Simulation summary

amorphous In-Zn oxide (In:Zn = 5:1), In atom (bonded to 5 O at 2.07 to 2.28 Å) (the lower in coupling of 2 such), defect-free, quenched sample 6
functional: HSE06 on r²SCAN geometries
remark: such values missed their lab check, which had only other elements; a learned potential made the glass
¹¹⁵In quadrupolar coupling constant C_Q: -244 MHz

amorphous In-Zn oxide (In:Zn = 1:1), In atom (bonded to 5 O; to 6 O without the defect; 3.78 Å from the defect) at an O vacancy holding one H (charge -1; as H on metal; the missing O was bonded to 1 In and 2 Zn; nearest metals Zn at 1.8 Å, In at 2.4 Å, Zn at 2.4 Å, In at 3.4 Å and Zn at 3.7 Å)
functional: DFT-r2SCAN
remark: such values missed their lab check, which had only other elements; a learned potential made the glass; it may ionize in a larger cell; metals trap two of the electrons, and in HSE06 such forms are almost never as stable as charge +1
¹¹⁵In quadrupolar coupling constant C_Q: 190 MHz
EFG asymmetry parameter η: 0.65

amorphous indium gallium zinc oxide with an atomic ratio of In:Ga:Zn = 3:1:1, In atom (bonded to 6 O; 3.98 Å from the defect) at an O vacancy (charge 0; the missing O was bonded to 1 In and 2 Ga; nearest metals In at 1.4 Å, Ga at 1.8 Å, Ga at 2.3 Å, In at 3.5 Å and In at 3.5 Å)
functional: LAK on r²SCAN geometries
remark: such values missed their lab check, which had only other elements; a learned potential made the glass; it may ionize in a larger cell
¹¹⁵In quadrupolar coupling constant C_Q: -167 MHz

amorphous oxide of In and Ga in the atomic ratio 1:1, In atom (bonded to 5 O and 1 H; to 6 O without the defect; 2.05 Å from the defect) at an O vacancy holding one H (charge +1; as H on metal; the missing O was bonded to 2 In and 2 Ga; nearest metals Ga at 1.6 Å, In at 2.2 Å, In at 2.3 Å, Ga at 2.6 Å and Ga at 3.6 Å)
functional: DFT-r2SCAN
remark: such values missed their lab check, which had only other elements; a learned potential made the glass
¹¹⁵In quadrupolar coupling constant C_Q: -245 MHz
EFG asymmetry parameter η: 0.73

amorphous In-Ga-Zn oxide (In:Ga:Zn = 10:1:1), In atom (bonded to 5 O; 2.46 Å from the defect) at two interstitial H from a split H2 (charge 0; as one H on metal and a hydroxyl; the metals nearest to either H are In at 1.9 Å, In at 2.0 Å, In at 2.5 Å, In at 2.6 Å and In at 2.7 Å)
functional: DFT-r2SCAN
remark: such values missed their lab check, which had only other elements; a learned potential made the glass; the sign means little, as η is near 1
¹¹⁵In quadrupolar coupling constant C_Q: 195 MHz
EFG asymmetry parameter η: 0.96

amorphous indium gallium zinc oxide with an atomic ratio of In:Ga:Zn = 2:3:1, In atom (bonded to 5 O; to 4 O without the defect; 3.83 Å from the defect) at an O vacancy holding one H (charge +1; as H on metal; the missing O was bonded to 2 Ga and 1 Zn; nearest metals Ga at 1.7 Å, Zn at 2.2 Å, Ga at 2.2 Å, Zn at 2.8 Å and Ga at 3.2 Å)
functional: HSE06 on r²SCAN geometries
remark: such values missed their lab check, which had only other elements; a learned potential made the glass; includes a lasting rearrangement of the glass
¹¹⁵In quadrupolar coupling constant C_Q: -306 MHz

amorphous oxide of In and Ga in the atomic ratio 2:1, In atom (bonded to 5 O and 1 H; to 6 O without the defect; 2.33 Å from the defect) at an O vacancy holding one H (charge +1; as H on metal; the missing O was bonded to 4 In; nearest metals In at 2.2 Å, In at 2.2 Å, In at 2.4 Å, In at 2.6 Å and In at 3.6 Å)
functional: HSE06 on r²SCAN geometries
remark: such values missed their lab check, which had only other elements; a learned potential made the glass
¹¹⁵In quadrupolar coupling constant C_Q: -440 MHz

amorphous indium gallium zinc oxide with an atomic ratio of In:Ga:Zn = 5:1:6, In atom (bonded to 6 O at 2.08 to 2.38 Å), quenched sample no. 5, free of defects
functional: HSE06 on r²SCAN geometries
remark: such values missed their lab check, which had only other elements; a learned potential made the glass
¹¹⁵In quadrupolar coupling constant C_Q: 181 MHz

amorphous In-Ga oxide (In:Ga = 3:1), In atom (bonded to 6 O; 3.43 Å from the defect) at interstitial H (charge +1; as a hydroxyl; nearest metals Ga at 2.4 Å, In at 2.6 Å, In at 2.7 Å, In at 2.8 Å and In at 3.1 Å)
functional: LAK on r²SCAN geometries
remark: such values missed their lab check, which had only other elements; a learned potential made the glass
¹¹⁵In quadrupolar coupling constant C_Q: 162 MHz

amorphous oxide of In and Ga in the atomic ratio 1:2, In atom (bonded to 6 O at 2.06 to 2.38 Å), quenched sample no. 6, free of defects
functional: HSE06 on r²SCAN geometries
remark: such values missed their lab check, which had only other elements; a learned potential made the glass
¹¹⁵In quadrupolar coupling constant C_Q: -334 MHz

amorphous oxide of In and Zn in the atomic ratio 2:1, In atom (bonded to 6 O; 2.83 Å from the defect) at an O vacancy holding two H (charge +2; as one H on metal and a hydroxyl; the missing O was bonded to 4 In; nearest metals In at 2.1 Å, In at 2.3 Å, In at 2.3 Å, In at 2.7 Å and Zn at 3.7 Å)
functional: LAK on r²SCAN geometries
remark: such values missed their lab check, which had only other elements; a learned potential made the glass
¹¹⁵In quadrupolar coupling constant C_Q: -209 MHz

amorphous oxide of In and Zn in the atomic ratio 1:2, In atom (bonded to 6 O; 3.86 Å from the defect) at interstitial H (charge -1; as a hydroxyl; nearest metals Zn at 2.3 Å, In at 2.4 Å, Zn at 2.5 Å, Zn at 2.6 Å and In at 3.1 Å)
functional: HSE06 on r²SCAN geometries
remark: such values missed their lab check, which had only other elements; a learned potential made the glass; it may ionize in a larger cell; metals trap two of the electrons, and in HSE06 such forms are almost never as stable as charge +1; includes a lasting rearrangement of the glass
¹¹⁵In quadrupolar coupling constant C_Q: -175 MHz

amorphous In-Ga-Zn oxide (In:Ga:Zn = 1:2:1), In atom (bonded to 6 O; to 5 O without the defect; 3.02 Å from the defect) at interstitial H (charge -1; as a hydroxyl; nearest metals Ga at 2.5 Å, In at 2.7 Å, In at 3.0 Å, Ga at 3.1 Å and Zn at 3.1 Å)
functional: LAK on r²SCAN geometries
remark: such values missed their lab check, which had only other elements; a learned potential made the glass; it may ionize in a larger cell; metals trap two of the electrons, and in HSE06 such forms are almost never as stable as charge +1
¹¹⁵In quadrupolar coupling constant C_Q: -299 MHz

a-In2O3, In atom (neighbours O at 2.10, 2.14, 2.18, 2.27, 2.32 and 2.39 Å; nearest metal In at 3.15 Å; 2.4 Å from the defect) at interstitial H (charge +1; as a hydroxyl; nearest metals In at 2.4 Å, In at 2.7 Å, In at 2.8 Å, In at 2.9 Å and In at 3.7 Å)
functional: DFT-r2SCAN
remark: such values missed their lab check, which had only other elements; a learned potential made the glass
¹¹⁵In quadrupolar coupling constant C_Q: -212 MHz
EFG asymmetry parameter η: 0.42

amorphous indium gallium zinc oxide with an atomic ratio of In:Ga:Zn = 3:2:1, In atom (with a share of the trapped electrons; neighbours O at 2.11, 2.18 and 2.21 Å; nearest metal In at 2.88 Å; 1.95 Å from the defect) at an O vacancy holding one H (charge -1; as H on metal; the missing O was bonded to 3 In; nearest metals In at 1.9 Å, In at 2.0 Å, In at 2.4 Å, In at 3.0 Å and Ga at 3.5 Å)
functional: HSE06 on r²SCAN geometries
remark: such values missed their lab check, which had only other elements; a learned potential made the glass; metals trap two of the electrons, and in HSE06 such forms are almost never as stable as charge +1
¹¹⁵In quadrupolar coupling constant C_Q: 338 MHz
EFG asymmetry parameter η: 0.40

amorphous In-Ga-Zn oxide (In:Ga:Zn = 4:1:1), In atom (bonded to 5 O; to 4 O without the defect; 3.86 Å from the defect) at an O vacancy (charge 0; the missing O was bonded to 4 In; nearest metals In at 1.8 Å, In at 2.0 Å, In at 2.4 Å, In at 2.7 Å and In at 3.6 Å)
functional: LAK on r²SCAN geometries
remark: such values missed their lab check, which had only other elements; a learned potential made the glass; it may ionize in a larger cell
¹¹⁵In quadrupolar coupling constant C_Q: 165 MHz